Computed values

compound & space group & theory & result \\
\hline
NaMg4(AsO4)3 & I-42d & r²SCAN & B/G ratio 1.86; P-wave velocity V$_P$ 7.21 km/s; transverse speed of sound 4.03 km/s; Debye sound velocity v$_D$ 4.49 km/s; Θ$_D$ 599 K; minimum lattice thermal conductivity κ$_{min}$ 1.7 W/mK \\
Bi2TiO5 & C2/c & r2SCAN shifted to the HSE06 gap & direct optical absorption onset E$_{onset}$ at 1 μm⁻¹ 4.19 eV; calculated excess of the optical onset over the energy gap 0.13 eV; direct optical absorption onset E$_{onset}$ at 10 μm⁻¹ 4.51 eV; direct contribution to the absorption coefficient at 589 nm 0.00 per μm; limiting efficiency of a 0.5-micrometre-thick solar cell based on the direct absorption spectrum 0.0 % \\
Ra$_3$Si$_6$O$_{12}$N$_2$ & P-3 & r2SCAN shifted to the HSE06 gap & direct optical absorption onset E$_{onset}$ at 1 μm⁻¹ 6.87 eV; calculated excess of the optical onset over the energy gap 0.85 eV; direct optical absorption onset E$_{onset}$ at 10 μm⁻¹ 8.11 eV; direct contribution to the absorption coefficient at 589 nm 0.00 per μm; limiting efficiency of a 0.5-micrometre-thick solar cell based on the direct absorption spectrum 0.0 % \\
Hf$_2$MnSi$_2$ & P4/mbm & r²SCAN & reflectivity at 450 nm 45 %; reflectivity at 550 nm 46 %; reflectivity at 633 nm 51 %; reflectivity at 650 nm 51 % \\